Simulation summary

1. As1 Au1 La1 O1 [P4/nmm, no. 129]: DFT (r2SCAN) real part ε_1 of the complex permittivity for 633 nm light 7.1, optical dielectric constant (imaginary part, 633 nm) 0.75
2. Ca1 La4 Se8 Y3 [R-3m, no. 166]: r2SCAN+rVV10 imaginary dielectric function ε_2 (interband only) at 3 eV 1.2, imaginary dielectric function ε_2 (interband only) at 5 eV 6.5